According to PET-OMat-S (machine-learned potential), hexagonal Al2Cu3Y [P6/mmm, no. 191] has an elastic constant C44 of 65.59 GPa, a ν (Hill average) of 0.251, a longitudinal acoustic velocity (polycrystalline average) of 5.472 km/s, an aggregate shear-wave velocity VS of 3.156 km/s and a θD^el of 414.4 K.
At the PET-OMAD-S (machine-learned potential) level, trigonal ZnHgS2 [P3m1, no. 156] shows an elastic constant C44 of 19.94 GPa, a ν (Hill average) of 0.347, a longitudinal acoustic velocity (polycrystalline average) of 3.897 km/s, an aggregate shear-wave velocity VS of 1.885 km/s and a θD^el of 224.7 K.
According to SevenNet-l3i5+D3(BJ) (machine-learned potential), tetragonal Rb3CsS2 [P-4m2, no. 115] has an elastic constant C44 of 4.02 GPa, a ν (Hill average) of 0.340, a longitudinal acoustic velocity (polycrystalline average) of 2.784 km/s, an aggregate shear-wave velocity VS of 1.370 km/s and a θD^el of 133.7 K.
At the HSE06 level, cubic ZnIrLaY [F-43m, no. 216] shows an elastic constant C44 of 22.86 GPa, a ν (Hill average) of 0.359, a longitudinal acoustic velocity (polycrystalline average) of 3.721 km/s, an aggregate shear-wave velocity VS of 1.744 km/s and a θD^el of 206.3 K.
At the PET-OMAD-S (machine-learned potential) level, tetragonal Al2SbBi [P-4m2, no. 115] shows an elastic constant C44 of 33.45 GPa, a ν (Hill average) of 0.263, a longitudinal acoustic velocity (polycrystalline average) of 3.960 km/s, an aggregate shear-wave velocity VS of 2.244 km/s and a θD^el of 237.9 K.
According to PET-OMat-S (machine-learned potential), tetragonal ZnNbTi2 [I4/mmm, no. 139] has an elastic constant C44 of 57.26 GPa, a ν (Hill average) of 0.309, a longitudinal acoustic velocity (polycrystalline average) of 5.563 km/s, an aggregate shear-wave velocity VS of 2.926 km/s and a θD^el of 381.9 K.
At the MACE-MPA-0 (machine-learned potential) level, LiFeZrSnO6 [R3] (remark: not the ground state) shows an elastic constant C44 of 54.37 GPa, a highest Γ-point phonon frequency of the simulation cell of 615.0 cm⁻¹, an E_mix (ref. LiFeSn2O6 and LiFeZr2O6, both R3) of 27.98 meV atom⁻¹, a ν (Hill average) of 0.299, a longitudinal acoustic velocity (polycrystalline average) of 6.305 km/s and an aggregate shear-wave velocity VS of 3.374 km/s.
At the MACE-MPA-0 (machine-learned potential) level, tetragonal AgBSiO4 [I-4, no. 82] shows an elastic constant C44 of 42.09 GPa, a ν (Hill average) of 0.322, a longitudinal acoustic velocity (polycrystalline average) of 6.558 km/s, an aggregate shear-wave velocity VS of 3.360 km/s and a θD^el of 494.7 K.
According to PBEsol, Heusler GaNi2Ta has an elastic constant C44 of 93.24 GPa and a ν (Hill average) of 0.401.
At the MACE-MPA-0 (machine-learned potential) level, tetragonal IrV8 [I4/mmm, no. 139] shows an elastic constant C44 of 54.83 GPa, a ν (Hill average) of 0.359, a longitudinal acoustic velocity (polycrystalline average) of 6.048 km/s, an aggregate shear-wave velocity VS of 2.836 km/s and a θD^el of 399.4 K.
According to PET-OMat-S (machine-learned potential), KNbTe2 [P-6m2] has an elastic constant C44 of 22.85 GPa, a ν (Hill average) of 0.274, a longitudinal acoustic velocity (polycrystalline average) of 3.724 km/s, an aggregate shear-wave velocity VS of 2.079 km/s and a θD^el of 224.5 K.
At the PET-OMat-S (machine-learned potential) level, tetragonal Rh2CaSrGe2 [P4mm, no. 99] shows an elastic constant C44 of 31.80 GPa, a ν (Hill average) of 0.221, a longitudinal acoustic velocity (polycrystalline average) of 3.902 km/s, an aggregate shear-wave velocity VS of 2.336 km/s and a θD^el of 273.7 K.
At the SevenNet-l3i5 (machine-learned potential) level, trigonal CaBa2Te3 [P-3m1, no. 164] shows an elastic constant C44 of 17.25 GPa, a ν (Hill average) of 0.300, a longitudinal acoustic velocity (polycrystalline average) of 3.169 km/s, an aggregate shear-wave velocity VS of 1.693 km/s and a θD^el of 164.6 K.
According to PET-MAD-S 1.6 (machine-learned potential), tetragonal InAgCa2 [P4/mmm, no. 123] has an elastic constant C44 of 30.21 GPa, a ν (Hill average) of 0.273, a longitudinal acoustic velocity (polycrystalline average) of 3.800 km/s, an aggregate shear-wave velocity VS of 2.124 km/s and a θD^el of 235.9 K.
At the SevenNet-l3i5 (machine-learned potential) level, YSc3In4 [I4/mmm] shows an elastic constant C44 of 26.85 GPa, a ν (Hill average) of 0.341, a longitudinal acoustic velocity (polycrystalline average) of 4.002 km/s, an aggregate shear-wave velocity VS of 1.967 km/s and a θD^el of 229.0 K.
According to PET-MAD-S 1.6 (machine-learned potential), rhombohedral SnSi4Ge5 [R3m, no. 160] has an elastic constant C44 of 36.12 GPa, a ν (Hill average) of 0.260, a Vickers hardness (empirical model) of 6.197 GPa, a longitudinal acoustic velocity (polycrystalline average) of 5.401 km/s, an aggregate shear-wave velocity VS of 3.077 km/s and a θD^el of 359.3 K.
At the PBEsol level, BaSr2Y4O9 [R3] shows an elastic constant C44 of 36.83 GPa, a highest Γ-point phonon frequency of the simulation cell of 632.7 cm⁻¹, an E_mix (ref. Sr3Y4O9 and Ba3Y4O9, both R3) of 1.301 meV atom⁻¹, a ν (Hill average) of 0.316, a longitudinal acoustic velocity (polycrystalline average) of 5.888 km/s and an aggregate shear-wave velocity VS of 3.053 km/s.
According to LDA, tetragonal SnHgCuAgTe4 [I-4, no. 82] has an elastic constant C44 of 24.91 GPa, a ν (Hill average) of 0.349, a longitudinal acoustic velocity (polycrystalline average) of 3.327 km/s, an aggregate shear-wave velocity VS of 1.601 km/s and a θD^el of 171.3 K.
According to LDA, cubic PdMoHf2 [Fm-3m, no. 225] has an elastic constant C44 of 76.80 GPa, a ν (Hill average) of 0.316, a longitudinal acoustic velocity (polycrystalline average) of 4.657 km/s, an aggregate shear-wave velocity VS of 2.418 km/s and a θD^el of 313.6 K.
According to SevenNet-l3i5 (machine-learned potential), tetragonal Zn2HgBeTe4 [P-4m2, no. 115] has an elastic constant C44 of 25.46 GPa, a ν (Hill average) of 0.311, a longitudinal acoustic velocity (polycrystalline average) of 3.359 km/s, an aggregate shear-wave velocity VS of 1.758 km/s and a θD^el of 189.2 K.
According to PET-OMat-S (machine-learned potential), CaCuAsN [P4/nmm] has an elastic constant C44 of 38.07 GPa, a ν (Hill average) of 0.316, a longitudinal acoustic velocity (polycrystalline average) of 5.179 km/s, an aggregate shear-wave velocity VS of 2.686 km/s and a θD^el of 354.2 K.
According to PET-OMAD-S (machine-learned potential), hexagonal BeLiAs [P63mc, no. 186] has an elastic constant C44 of 61.08 GPa, a ν (Hill average) of 0.157, a longitudinal acoustic velocity (polycrystalline average) of 6.200 km/s, an aggregate shear-wave velocity VS of 3.953 km/s and a θD^el of 547.6 K.
According to PET-MAD-S 1.6 (machine-learned potential), tetragonal MgBaAsCl [P4/nmm, no. 129] has an elastic constant C44 of 16.78 GPa, a ν (Hill average) of 0.260, a longitudinal acoustic velocity (polycrystalline average) of 3.963 km/s, an aggregate shear-wave velocity VS of 2.256 km/s and a θD^el of 246.4 K.
At the MACE-MPA-0 (machine-learned potential) level, rhombohedral V3AlO6 [R3, no. 146] (remark: not the ground state) shows an elastic constant C44 of 64.39 GPa, a ν (Hill average) of 0.346, a longitudinal acoustic velocity (polycrystalline average) of 7.896 km/s, an aggregate shear-wave velocity VS of 3.833 km/s and a θD^el of 592.4 K.